crystal	symmetry	system	method	remark	result
10^19 cm⁻³ Zn-doped GaSb from growth at 450 °C and anion share 1	-	-	VASP (PBEsol)	in holes, at the solubility limit	log10 of the maximum achievable doping in cm⁻³ 20.67
Sm2Al2O5(OH)	Cm	NSP calculation	DFT-r2SCAN	-	formation energy -2.95 eV atom⁻¹
ZnTe:P (15% CdTe, [P] = 10^19.35 cm⁻³, growth temperature 1000 °C, anion share 0.2)	-	-	HSE (33% exact exchange) defect energies in mass action	in holes, at the solubility limit	log10 of the maximum achievable doping in cm⁻³ 19.54
Mo3Be	Pm-3n	(110) facet	DFT-r2SCAN	-	γ_surf 2.92 J/m^2
Li4Ca2MgSi2N6	C2/m	-	DFT-r2SCAN	-	magnetization M 0.00 μB per atom
SrNi3CuZn	P-6m2	(10-10) surface	DFT-r2SCAN	-	energy barrier for dissociating gaseous NH3 on the surface (r²SCAN) 0.00 eV; activation barrier E_a for NH3(ads) dissociation calculated with the r2SCAN functional 0.32 eV; r2SCAN transition-state energy for NH3 dissociation -0.32 eV; r2SCAN energy change on adsorption of NH3 without dissociation -0.64 eV; r2SCAN energy of NH3 fragments coadsorbed on neighboring sites -1.80 eV
CdBr	P-3m1	-	DD-RSH-CAM with spin-orbit coupling	-	theoretical electronic band gap 2.93 eV
KRh2Ge2	I4/mmm	(001) facet	DFT-r2SCAN	-	γ_surf 0.40 J/m^2
LaNiSn2	Cmcm	-	r2SCAN, with faces that a learned potential relaxed and DFT didn't	-	E_form of a 5 nm particle from MLFF-relaxed slabs not re-relaxed in DFT -0.487 eV atom⁻¹
HF with O=C(O)C(F)Cl at 260 °C and 10000 Pa	-	-	B3LYP-D3(BJ)	the pressure is the additive's, beside 1,000 Pa of HF	co-reactant-assisted TS energy on oxide 0.21 eV
Ni2NbSe6	P-3m1	-	r2SCAN+rVV10	the magnetic order is undecided	site magnetic moment (max.) 0.14 μB; μ_0M 0.03 T; magnitude of the spin polarization at the Fermi level 32 %; magnetic energy difference ΔE = E_other − E_FM (lowest-energy other order) 1 meV per magnetic atom
Cd(OH)2·H2O	P2_1/m	-	r2SCAN+rVV10	-	formation energy -1.14 eV atom⁻¹